Crystal & Space group & Case & Method & Net spin moment of the cell [μB] & Largest spin moment on one atom [μB] \\
\hline
orthorhombic VInO$_4$ & Cmcm, orthorhombic & zinc atom occupying a vanadium lattice site, 1 out of 6 & SOGGA & 3.001 & 0.763 \\